Computed values

Y1 Zn2 Zr1 [P4/mmm]
functional: hybrid DFT (HSE06)
calculated band gap: 0.00 eV

Hg1 Pb1 S2 [P3m1]
functional: DFT (LDA)
calculated Eg (direct): 0.546 eV

Cd3 Mg1 S2 Te2 [Cm]
functional: DFT (r2SCAN)
lowest zone-center optical phonon frequency (negative if imaginary): 32.19 cm⁻¹
direction-averaged optical dielectric constant: 6.034
orientationally averaged refractive index in the long-wavelength limit: 2.456

Cl1 F1 I1 La1 [R3m]
functional: DFT (PBEsol)
remark: doubtful
orientationally averaged effective hole mass (harmonic average): 0.849 m_e

Ga3AlPAs3 [Amm2], +0.75% biaxial strain in the (001) plane
functional: MS-B86bl
cell volume per atom: 22.9 Å³ per atom

Ni1 P1 Pd1 [P-62m]
functional: TPSS
mean density of states in a window of roughly ±0.4 eV centred on EF: 0.542 states/eV per atom

Li1 Ni1 Sc1 Sn1 [F-43m]
functional: WC
lowest zone-center optical phonon frequency (negative if imaginary): 165.3 cm⁻¹

Li1 N1 O1 Ti1 [Pmmn]
functional: PBEsol+U
remark: doubtful
average electron effective mass: 0.87 m_e

Au2CrO2 [P-3m1], +1% biaxial strain in the (0001) plane
functional: AM05
remark: doubtful
mean density of states in a window of roughly ±0.2 eV centred on EF: 0.477 states/eV per atom

C2 Hf1 Sb2 Sc3 [P3m1]
functional: SevenNet-l3i5 (machine-learned potential)
lowest zone-center optical phonon frequency (negative if imaginary): 56.08 cm⁻¹

Hf1 Pb2 [P4/nmm], with the lattice vectors of HfSb2
functional: DFT (PBEsol)
mean density of states in a window of roughly ±0.2 eV centred on EF: 0.627 states/eV per atom

Cr1 Ru1 V1 Zr1 [P4mm]
functional: DFT (r2SCAN)
remark: doubtful
lowest zone-center optical phonon frequency (negative if imaginary): 129.6 cm⁻¹

Ba1 Br1 Se1 [Immm], ε_[010] = -4.5%, uniaxial
functional: DFT (LDA)
energy difference ΔE with respect to the unstrained lattice: 4.931 meV/atom
tension-positive uniaxial stress: -1.034 GPa

Zn6PbS6Se [R3m], on the lattice of Zn6HgS6Se
functional: DFT (r2SCAN)
mean nearest-neighbour distance: 2.344 angstrom
average nearest-neighbor distance at the 4-coordinate Pb site: 2.784 angstrom

Co1 Mo3 Rh2 [P-6m2], at 8 GPa
functional: DFT (r2SCAN)
lowest zone-center optical phonon frequency (negative if imaginary): 70.46 cm⁻¹

LuTaN2O [Pmc21]
functional: DFT (PBEsol)
E_form: -1.97 eV atom⁻¹

strontium thioaluminate [I422], ε_biax = -1.6% in the (110) plane
functional: r²SCAN+D3(BJ)
remark: without LO-TO splitting
top zone-centre optical mode: 536 cm⁻¹

Mg1 O4 Te1 [I-4]
functional: HSEsol
average electron effective mass: 0.68 m_e

Ti3W3Au2 [R32]
functional: DFT (PBEsol)
bulk modulus B: 213 GPa

BiIn3S2Te4 [R3m]
functional: r²SCAN+D3(BJ)-ATM+SOC
remark: doubtful: it includes the strain energy of another functional's geometry
E_form: -0.38 eV atom⁻¹

Cd1 Mg1 Se2 [P4/mmm]
functional: DFT (PBEsol)
mean density of states in a window of roughly ±0.2 eV centred on EF: 0.166 states/eV per atom
Fermi velocity averaged over the Fermi surface: 3.324 10⁵ m/s

Hg2 Se4 Te1 Zn3 [R3m], ε_biax = +1% in the (0001) plane
functional: DFT (r2SCAN)
lowest zone-center optical phonon frequency (negative if imaginary): 17.37 cm⁻¹

F4 La2 Se2 Sr1 [I4/mmm]
functional: DFT (r2SCAN)
lowest zone-center optical phonon frequency (negative if imaginary): 67.29 cm⁻¹

Cd1 Hg4 Se4 Te1 [Imm2]
functional: MACE-MPA-0 (machine-learned potential)
E_form: -0.28 eV atom⁻¹